First-principles data

1. CsSrTmBr$_{6}$ (space group P312, No. 149): r²SCAN+rVV10 V/N 41.3 Å^3/atom
2. RbBiMn2Cl8 (space group P-1): r²SCAN+U+rVV10 E(VB) − E(VB−1) in the spin channel of the valence-band maximum 0.06 eV
3. SrLa$_{3}$MgAlO$_{8}$ (space group Amm2, No. 38): r²SCAN c-axis hole effective mass 0.92 mₑ, m$_{h}$* (∥ a) 4.3 mₑ, hole mass along the b-axis 4.9 mₑ
4. Ba$_{2}$RhIrGe$_{2}$ (space group P$\bar{4}$m2, No. 115): r²SCAN+rVV10 (remark: metallic, and in good metals electrons carry most of the heat) Pugh ratio (K/G) 1.53, longitudinal sound velocity 2.98 km s⁻¹, v$_{t}$ 1.76 km s⁻¹, mean sound velocity v$_{m}$ 1.95 km s⁻¹, Debye temp. 191 K, κ$_{min}$ 0.39 W m⁻¹ K⁻¹